DFT results

[HSE06+SOC] V2CdBr6, neutral Br vacancy (next to 1 Cd and 2 V) in a sheet, 27-atom cell (remark: not the ground state; doubtful): E_vac − E_CBM = 5.95 eV
[PBEsol] NaAcPb2S4 [I4/mmm], (100) surface, 11.8 Å film: E_vac − E_CBM = 2.83 eV
[rVV10] TiP2S6 [R3], sheet, 1 layer: E_vac − E_CBM = 5.15 eV
[WC] (11-20) K2Na2HgAs2 surface [R-3m], 13.3 Å film: E_vac − E_CBM = 2.73 eV
[r²SCAN+D3(BJ)] SrBi2O4 [R-3m], isolated sheet, 2 layers: E_vac − E_CBM = 2.01 eV
[PBEsol] Ba2MgB2S6 [C2/m], (100) surface, 5.0 Å film: E_vac − E_CBM = 2.16 eV
[r²SCAN] (100) barium aluminum sulfide surface [P4/nbm], 15.3 Å film: E_vac − E_CBM = 2.49 eV
[r²SCAN] (11-20) Na2LiCoH6 surface [P-3m1], 7.5 Å film: E_vac − E_CBM = 2.72 eV